Simulation summary

When a defect pair of N incorporated on the O sublattice and Si incorporated on the Ga sublattice in InGaZnO4 (P2/m) (cation-ordered structure, O site coordinated by 2 Ga + 2 Zn (mean distance 2.03 Å), total magnetic moment 1 μB for q = +1 and 0 μB for q = 0) is calculated with DD-r²SCAN, the mass-weighted lattice relaxation ΔQ between the +1 and 0 charge states is 3.97 amu^½ Å and the maximum atomic displacement between charge states +1 and 0 is 0.34 Å.
We ran DD-r²SCAN on Ni incorporated on the B sublattice in cubic BAs (F-43m) (total magnetic moment 3 μB for q = 0 and 2 μB for q = -1) and found that its mass-weighted lattice relaxation ΔQ between the 0 and -1 charge states is 1.97 amu^½ Å and its maximum atomic displacement between charge states 0 and -1 is 0.14 Å.
When a W interstitial defect in alpha-Al2O3 (R-3c) (total magnetic moment 1 μB for q = +5 and 0 μB for q = +4) is calculated with DD-r²SCAN (remark: one charge is never the lowest (negative U); the same atoms are lower as another defect; it has rearranged away from the named sites; an unsure charge correction), the mass-weighted lattice relaxation ΔQ between the +5 and +4 charge states is 4.81 amu^½ Å and the maximum atomic displacement between charge states +5 and +4 is 0.85 Å.
We ran HSE on the O interstitial at the a-SiO2/a-InGaZnO4 interface, structural model 2 (within amorphous SiO2, 1.9 Å off interface 2, attached to 1 O in charge state q = +1, to 1 In and 1 Si in charge state q = -2) (remark: one site in one model; this method missed its lab check; includes rebonding) and found that its 1D configuration coordinate offset ΔQ, charge states +1/0 is 11.1 amu^½ Å.
We ran HSE06+D3(BJ) on S on O's site near the interface of amorphous HfO2 on monolayer WS2 (0.7 Å into the amorphous HfO2 from interface 1, at a site bonded to 2 Hf) (remark: one site in one model; not converged with the cell's size; this method missed its lab check; includes rebonding) and found that its 1D configuration coordinate offset ΔQ, charge states +2/0 is 20.4 amu^½ Å.
When P incorporated on the S sublattice in sphalerite (ZnS) (total magnetic moment 0 μB for q = +1 and 1 μB for q = 0) is calculated with HSE, the mass-weighted lattice relaxation ΔQ between the +1 and 0 charge states is 10.20 amu^½ Å and the maximum atomic displacement between charge states +1 and 0 is 0.84 Å.
We ran HISS on Hg on Ge's site in rutile GeO2 (P42/mnm) (net spin 1 μB at charge +1 and 2 μB at charge 0) and found that its mass-weighted lattice relaxation ΔQ between the +1 and 0 charge states is 1.25 amu^½ Å and its maximum atomic displacement between charge states +1 and 0 is 0.10 Å.
When Ti on Si's site next to a vacancy of Si in 4H-SiC (P63mc) (on the hexagonal site of Si and the quasi-cubic site of Si, net spin 3 μB at charge -1 and 2 μB at charge -2) is calculated with HISS (remark: the same atoms are lower as another defect; the spin is unsure), the mass-weighted lattice relaxation ΔQ between the -1 and -2 charge states is 1.13 amu^½ Å and the maximum atomic displacement between charge states -1 and -2 is 0.11 Å.
We ran HISS on a defect pair of W incorporated on the Hf sublattice and a H interstitial defect in HfZrO4 (Pc) (N↑ − N↓ equivalent to 2 μB at q = +1 and 1 μB at q = 0, higher-lying local minimum at q = +1) and found that its mass-weighted lattice relaxation ΔQ between the +1 and 0 charge states is 3.98 amu^½ Å and its maximum atomic displacement between charge states +1 and 0 is 1.10 Å.
When Os incorporated on the Ga sublattice in beta-Ga2O3 (C2/m) (at the Ga site with 6 O neighbors (average distance 2.00 Å), spin moment 2 μB in the +1 charge state and 1 μB in the 0 charge state) is calculated with DD-r²SCAN, the mass-weighted lattice relaxation ΔQ between the +1 and 0 charge states is 1.27 amu^½ Å and the maximum atomic displacement between charge states +1 and 0 is 0.10 Å.
When a defect pair of N incorporated on the O sublattice and a H interstitial defect in bixbyite In2O3 (N↑ − N↓ equivalent to 1 μB at q = +3 and 0 μB at q = +2, higher-lying local minimum at q = +3) is calculated with r²SCAN (remark: it has rearranged away from the named sites; one charge is never the lowest (negative U); the pair isn't bound at some charges; one charge would lose its carrier to a band), the mass-weighted lattice relaxation ΔQ between the +3 and +2 charge states is 3.76 amu^½ Å and the maximum atomic displacement between charge states +3 and +2 is 0.62 Å.
We ran HSE on Mg on Ti's site in tetragonal SrTiO3 (I4/mcm) (net spin 1 μB at charge -1 and 0 μB at charge -2) (remark: one charge is never the lowest (negative U); depends on the cell's size; may include a distortion of the host itself) and found that its mass-weighted lattice relaxation ΔQ between the -1 and -2 charge states is 2.71 amu^½ Å and its maximum atomic displacement between charge states -1 and -2 is 0.21 Å.
We ran DD-r²SCAN on a defect pair of C incorporated on the Si sublattice and C incorporated on the Si sublattice in β-Si3N4 (P6_3/m) (N↑ − N↓ equivalent to 1 μB at q = +1 and 0 μB at q = 0, higher-lying local minimum at q = +1) (remark: the pair isn't bound at some charges) and found that its mass-weighted lattice relaxation ΔQ between the +1 and 0 charge states is 1.17 amu^½ Å and its maximum atomic displacement between charge states +1 and 0 is 0.13 Å.
When vanadium incorporated on the Al sublattice in wurtzite AlN (total magnetic moment 1 μB for q = +1 and 2 μB for q = 0) is calculated with DD-r²SCAN, the mass-weighted lattice relaxation ΔQ between the +1 and 0 charge states is 0.90 amu^½ Å and the maximum atomic displacement between charge states +1 and 0 is 0.10 Å.
We ran r²SCAN on a defect pair of In on a lattice site and Te on a lattice site in diamond cubic Si (Fd-3m) (total magnetic moment 0 μB for q = +1 and 1 μB for q = 0) (remark: depends on the cell's size) and found that its mass-weighted lattice relaxation ΔQ between the +1 and 0 charge states is 1.08 amu^½ Å and its maximum atomic displacement between charge states +1 and 0 is 0.06 Å.
We ran HISS on a defect pair of O incorporated on the As sublattice and a vacant As site in zinc-blende GaAs (F-43m) (N↑ − N↓ equivalent to 1 μB at q = +1 and 0 μB at q = 0, higher-lying local minimum at q = +1) (remark: one charge is never the lowest (negative U)) and found that its mass-weighted lattice relaxation ΔQ between the +1 and 0 charge states is 10.51 amu^½ Å and its maximum atomic displacement between charge states +1 and 0 is 0.86 Å.
When Ni incorporated on the Hf sublattice in hafnon (HfSiO4) (total magnetic moment 2 μB for q = 0 and 3 μB for q = -1) is calculated with HISS, the mass-weighted lattice relaxation ΔQ between the 0 and -1 charge states is 7.10 amu^½ Å and the maximum atomic displacement between charge states 0 and -1 is 1.01 Å.
We ran HISS on Fe on Ga's site next to a vacancy of N in wurtzite GaN (P63mc) (net spin 4 μB at charge 0 and 3 μB at charge -1) and found that its mass-weighted lattice relaxation ΔQ between the 0 and -1 charge states is 4.05 amu^½ Å and its maximum atomic displacement between charge states 0 and -1 is 0.46 Å.
We ran HISS on Mg on Al's site in rhombohedral LaAlO3 (R-3c) (net spin 3 μB at charge +2 and 2 μB at charge +1) and found that its mass-weighted lattice relaxation ΔQ between the +2 and +1 charge states is 2.91 amu^½ Å and its maximum atomic displacement between charge states +2 and +1 is 0.21 Å.
We ran r²SCAN on C on O's site in hexagonal La2O3 (P-3m1) (net spin 0 μB at charge +4 and 1 μB at charge +3, in a metastable form at charge +4) (remark: one charge is never the lowest (negative U)) and found that its mass-weighted lattice relaxation ΔQ between the +4 and +3 charge states is 3.32 amu^½ Å and its maximum atomic displacement between charge states +4 and +3 is 0.15 Å.
We ran DD-r²SCAN on a defect pair of Ti incorporated on the Hf sublattice and a H interstitial defect in monoclinic HfO2 (N↑ − N↓ equivalent to 1 μB at q = 0 and 0 μB at q = -1, higher-lying local minimum at q = 0) (remark: one charge is never the lowest (negative U)) and found that its mass-weighted lattice relaxation ΔQ between the 0 and -1 charge states is 4.76 amu^½ Å and its maximum atomic displacement between charge states 0 and -1 is 1.11 Å.
We ran HSE on an interstitial O atom near the interface of an Al2O3 layer on Si(001) (Al2O3 on the lower Si(001) face, interface 2, 1.9 Å into the Si, bonded to 2 Si for q = 0, to 2 Si for q = -2) (remark: one site in one model; one charge is only metastable; its rebonding leaves an atom further out short of a bond; its depth differs with its charge; this method missed its lab check; includes rebonding) and found that its 1D configuration coordinate offset ΔQ, charge states 0/-1 is 16.7 amu^½ Å.
We ran HISS on C on O's site in monoclinic ZrO2 (P21/c) (on the O site with 4 Zr neighbours at a mean 2.21 Å, net spin 1 μB at charge +1 and 0 μB at charge 0, in a metastable form at charge +1) (remark: one charge is never the lowest (negative U)) and found that its mass-weighted lattice relaxation ΔQ between the +1 and 0 charge states is 2.53 amu^½ Å and its maximum atomic displacement between charge states +1 and 0 is 0.26 Å.
We ran HSE on a defect pair of N incorporated on the O sublattice and a H interstitial defect in quartz (SiO2) (P3_221) (N↑ − N↓ equivalent to 1 μB at q = -1 and 0 μB at q = -2, higher-lying local minimum at q = -2) (remark: one charge is never the lowest (negative U); the pair isn't bound at some charges) and found that its mass-weighted lattice relaxation ΔQ between the -1 and -2 charge states is 4.36 amu^½ Å and its maximum atomic displacement between charge states -1 and -2 is 0.83 Å.